First-principles data

Task: estimate the ωB97X-D3(BJ) result for the gas-phase reaction H2O + cyclo[OSiH2OSiH2] → HOSiH2OSiH2OH (second reactant: a molecular model of a siloxane ring of two Si; surface modeled: silica).
Answer: activation entropy at 298 K and 1 bar (from separated reactants, singlet path) -138.7 J/(mol K) and zero-point contribution to the activation enthalpy (from separated reactants, singlet path) 4.3 kJ/mol

Task: estimate the ωB97X-D3(BJ) result for the bimolecular gas-phase abstraction step SiH3 + SnCl2 → SiH3Cl + SnCl.
Answer: activation entropy at 298 K and 1 bar (from separated reactants, doublet path) -148.3 J/(mol K) and zero-point contribution to the activation enthalpy (from separated reactants, doublet path) 9.7 kJ/mol

Q: What does ωB97X-D3(BJ) give for the gas-phase reaction HfCl4 + N2H4 → Hf(NH2NH)Cl3 + HCl?
A: The activation entropy at 298 K and 1 bar (from separated reactants, singlet path) is -151.7 J/(mol K) and the zero-point contribution to the activation enthalpy (from separated reactants, singlet path) is -6.7 kJ/mol.

Task: estimate the ωB97X-D3(BJ) result for the gas-phase silylation AlH(CH3)2 + SiH4 → AlH(SiH3)(CH3) + CH4.
Answer: activation entropy at 298 K and 1 bar (from separated reactants, singlet path) -135.6 J/(mol K) and zero-point contribution to the activation enthalpy (from separated reactants, singlet path) 3.8 kJ/mol

Q: What does ωB97X-D3(BJ) give for the formation of SiH2Cl and HCl from SiH2Cl2 and a free H atom via gas-phase abstraction?
A: The activation entropy at 298 K and 1 bar (from separated reactants, doublet path) is -86.6 J/(mol K) and the zero-point contribution to the activation enthalpy (from separated reactants, doublet path) is 8.7 kJ/mol.

Task: estimate the ωB97X-D3(BJ) result for the gas-phase protolysis RhCp(CO)2 + HCOOH → Rh(HCOO)(CO)2 + CpH.
Answer: activation entropy at 298 K and 1 bar (from separated reactants, singlet path) -177.3 J/(mol K) and zero-point contribution to the activation enthalpy (from separated reactants, singlet path) -11.5 kJ/mol

Q: What does ωB97X-D3(BJ) give for the gas-phase addition MoOCl4 + H2O → Mo(OH)2Cl4?
A: The activation entropy at 298 K and 1 bar (from separated reactants, singlet path) is -144.7 J/(mol K) and the zero-point contribution to the activation enthalpy (from separated reactants, singlet path) is -1.1 kJ/mol.

Task: estimate the ωB97X-D3(BJ) result for the gas-phase abstraction Ru(PhEt)(chd) + H → Ru(cyclo[C(CHCH3)CHCHCHCHCH])(chd) + H2 (PhEt: ethylbenzene, chd: 1,3-cyclohexadiene).
Answer: activation entropy at 298 K and 1 bar (from separated reactants, doublet path) -100.8 J/(mol K) and zero-point contribution to the activation enthalpy (from separated reactants, doublet path) -6.5 kJ/mol

Task: estimate the ωB97X-D3(BJ) result for the gas-phase reaction CH3C(O)OH + SiF(OSiH3)3 → HF + Si(OSiH3)3(OC(O)(CH3)) (second reactant: a molecular model of a fluoride; surface modeled: silica).
Answer: activation entropy at 298 K and 1 bar (from separated reactants, singlet path) -202.0 J/(mol K) and zero-point contribution to the activation enthalpy (from separated reactants, singlet path) -1.4 kJ/mol

Q: What does ωB97X-D3(BJ) give for the gas-phase reaction Ru(C2H5)Cp(CO)2 + Si(OH)(NH2)3 → Ru(OSi(NH2)3)Cp(CO)2 + C2H6 (second reactant: a molecular model of a silanol on nitride; surface modeled: silicon nitride)?
A: The activation entropy at 298 K and 1 bar (from separated reactants, singlet path) is -189.4 J/(mol K) and the zero-point contribution to the activation enthalpy (from separated reactants, singlet path) is -10.3 kJ/mol.

Task: estimate the ωB97X-D3(BJ) result for the gas-phase oxidative addition Ru(chd)(CO)2 + CH4 → RuH(CH3)(chd)(CO)2 (chd: 1,3-cyclohexadiene).
Answer: activation entropy at 298 K and 1 bar (from separated reactants, singlet path) -143.6 J/(mol K) and zero-point contribution to the activation enthalpy (from separated reactants, singlet path) -0.9 kJ/mol

Task: estimate the ωB97X-D3(BJ) result for the gas-phase reaction CH3CH2OH + SiF(OSiH3)3 → HF + Si(OSiH3)3(OCH2CH3) (second reactant: a molecular model of a fluoride; surface modeled: silica).
Answer: activation entropy at 298 K and 1 bar (from separated reactants, singlet path) -207.7 J/(mol K) and zero-point contribution to the activation enthalpy (from separated reactants, singlet path) 3.4 kJ/mol

Task: estimate the ωB97X-D3(BJ) result for the gas-phase reaction HfCpCl3 + SiF(OSiH3)3 → HfCl3F + Si(OSiH3)3(cyclo[CHCHCHCHCH]) (second reactant: a molecular model of a fluoride; surface modeled: silica).
Answer: activation entropy at 298 K and 1 bar (from separated reactants, singlet path) -226.9 J/(mol K) and zero-point contribution to the activation enthalpy (from separated reactants, singlet path) -0.7 kJ/mol

Q: What does ωB97X-D3(BJ) give for the addition channel of the gas-phase RuOF4 + CH3OH reaction leading to Ru(CH3O)(OH)F4 (remark: spin-contaminated)?
A: The activation entropy at 298 K and 1 bar (from separated reactants, triplet path) is -145.1 J/(mol K) and the zero-point contribution to the activation enthalpy (from separated reactants, triplet path) is -10.7 kJ/mol.

Q: What does ωB97X-D3(BJ) give for the bimolecular gas-phase abstraction step SiH3 + ScCl3 → SiH3Cl + ScCl2?
A: The activation entropy at 298 K and 1 bar (from separated reactants, doublet path) is -144.0 J/(mol K) and the zero-point contribution to the activation enthalpy (from separated reactants, doublet path) is 8.4 kJ/mol.

Q: What does ωB97X-D3(BJ) give for the gas-phase reaction HN(CH3)2 + cyclo[CH2SiH2CH2SiH2] → CH3N(CH3)SiH2CH2SiH2CH3 (second reactant: a molecular model of a carbosilane ring of two Si; surface modeled: a low-k organosilicate)?
A: The activation entropy at 298 K and 1 bar (from separated reactants, singlet path) is -169.7 J/(mol K) and the zero-point contribution to the activation enthalpy (from separated reactants, singlet path) is 1.7 kJ/mol.

Task: estimate the ωB97X-D3(BJ) result for the gas-phase reaction HfCp2Cl2 + B(OH)(OSiH3)2 → Hf(OB(OSiH3)2)CpCl2 + CpH (second reactant: a molecular model of boron's hydroxyl; surface modeled: silica).
Answer: activation entropy at 298 K and 1 bar (from separated reactants, singlet path) -195.4 J/(mol K) and zero-point contribution to the activation enthalpy (from separated reactants, singlet path) -14.2 kJ/mol

Q: What does ωB97X-D3(BJ) give for the gas-phase silylation SiHCl3 + SiHCl3 → Si2Cl6 + H2?
A: The activation entropy at 298 K and 1 bar (from separated reactants, singlet path) is -164.2 J/(mol K) and the zero-point contribution to the activation enthalpy (from separated reactants, singlet path) is -5.5 kJ/mol.

Q: What does ωB97X-D3(BJ) give for the gas-phase reaction Si(CH3)3(OCH3) + cyclo[NHSiH2NHSiH2] → Si(CH3)3(NHSiH2NHSiH2OCH3) (second reactant: a molecular model of a silazane ring of two Si; surface modeled: silicon nitride) (remark: a structure keeps a stray imaginary mode)?
A: The activation entropy at 298 K and 1 bar (from separated reactants, singlet path) is -220.2 J/(mol K) and the zero-point contribution to the activation enthalpy (from separated reactants, singlet path) is 16.0 kJ/mol.

Task: estimate the ωB97X-D3(BJ) result for the formation of SiF3 and H2 from SiHF3 and a free H atom via gas-phase abstraction.
Answer: activation entropy at 298 K and 1 bar (from separated reactants, doublet path) -86.4 J/(mol K) and zero-point contribution to the activation enthalpy (from separated reactants, doublet path) -4.3 kJ/mol

Task: estimate the ωB97X-D3(BJ) result for the protolytic ligand substitution of TiI4(g) with CH3CH(CH3)OH(g) that produces Ti(CH3CH(CH3)O)I3(g) and releases HI(g).
Answer: activation entropy at 298 K and 1 bar (from separated reactants, singlet path) -165.2 J/(mol K) and zero-point contribution to the activation enthalpy (from separated reactants, singlet path) -14.4 kJ/mol

Task: estimate the ωB97X-D3(BJ) result for the gas-phase ligand exchange WF6 + SiH2I2 → WF5I + SiH2FI.
Answer: activation entropy at 298 K and 1 bar (from separated reactants, singlet path) -172.4 J/(mol K) and zero-point contribution to the activation enthalpy (from separated reactants, singlet path) 4.7 kJ/mol

Q: What does ωB97X-D3(BJ) give for the formation of MoBr3 and HBr from MoBr4 and a free H atom via gas-phase abstraction?
A: The activation entropy at 298 K and 1 bar (from separated reactants, quartet path) is -77.4 J/(mol K) and the zero-point contribution to the activation enthalpy (from separated reactants, quartet path) is 1.6 kJ/mol.

Task: estimate the ωB97X-D3(BJ) result for the metathesis reaction TiI4 + Zn(C2H5)2 → Ti(C2H5)I3 + Zn(C2H5)I in the gas phase.
Answer: activation entropy at 298 K and 1 bar (from separated reactants, singlet path) -174.9 J/(mol K) and zero-point contribution to the activation enthalpy (from separated reactants, singlet path) 1.3 kJ/mol

Task: estimate the ωB97X-D3(BJ) result for the bimolecular gas-phase abstraction step SiCl3 + TiF4 → SiCl3F + TiF3.
Answer: activation entropy at 298 K and 1 bar (from separated reactants, doublet path) -151.8 J/(mol K) and zero-point contribution to the activation enthalpy (from separated reactants, doublet path) 1.3 kJ/mol

Task: estimate the ωB97X-D3(BJ) result for the gas-phase reaction HfCpCl3 + cyclo[NHSiH2NHSiH2] → Hf(cyclo[NSiH2NHSiH2])Cl3 + CpH (second reactant: a molecular model of a silazane ring of two Si; surface modeled: silicon nitride) (remark: a structure keeps a stray imaginary mode).
Answer: activation entropy at 298 K and 1 bar (from separated reactants, singlet path) -187.5 J/(mol K) and zero-point contribution to the activation enthalpy (from separated reactants, singlet path) -10.1 kJ/mol

Task: estimate the ωB97X-D3(BJ) result for the gas-phase abstraction TiCl4 + CH3 → TiCl3 + CH3Cl.
Answer: activation entropy at 298 K and 1 bar (from separated reactants, doublet path) -98.1 J/(mol K) and zero-point contribution to the activation enthalpy (from separated reactants, doublet path) 9.3 kJ/mol

Task: estimate the ωB97X-D3(BJ) result for the gas-phase silylation SiH(CH3)3 + SiH4 → CH3SiH(CH3)SiH3 + CH4.
Answer: activation entropy at 298 K and 1 bar (from separated reactants, singlet path) -125.1 J/(mol K) and zero-point contribution to the activation enthalpy (from separated reactants, singlet path) -1.1 kJ/mol

Q: What does ωB97X-D3(BJ) (ωB97X-V for some structures) give for the gas-phase oxidative addition Ru(cymene) + HI → RuH(cymene)I (cymene: p-cymene)?
A: The activation entropy at 298 K and 1 bar (from separated reactants, triplet path) is -131.5 J/(mol K) and the zero-point contribution to the activation enthalpy (from separated reactants, triplet path) is 3.1 kJ/mol.

Task: estimate the ωB97X-D3(BJ) result for the bimolecular gas-phase abstraction step SiH3 + MoBr4 → SiH3Br + MoBr3.
Answer: activation entropy at 298 K and 1 bar (from separated reactants, quartet path) -156.7 J/(mol K) and zero-point contribution to the activation enthalpy (from separated reactants, quartet path) 12.6 kJ/mol

Q: What does ωB97X-D3(BJ) give for the gas-phase reaction C6H5NH2 + SiH(NH2)3 → H2 + Si(NH2)3(NHC6H5) (second reactant: a molecular model of a hydride on nitride; surface modeled: silicon nitride)?
A: The activation entropy at 298 K and 1 bar (from separated reactants, singlet path) is -191.3 J/(mol K) and the zero-point contribution to the activation enthalpy (from separated reactants, singlet path) is -4.0 kJ/mol.

Q: What does ωB97X-D3(BJ) give for the gas-phase reaction Hf(CH3)2Cp2 + SiH3OH → Hf(OSiH3)(CH3)2Cp + CpH (second reactant: a molecular model of a lone silanol, in its smallest model; surface modeled: silica)?
A: The activation entropy at 298 K and 1 bar (from separated reactants, singlet path) is -173.8 J/(mol K) and the zero-point contribution to the activation enthalpy (from separated reactants, singlet path) is -10.0 kJ/mol.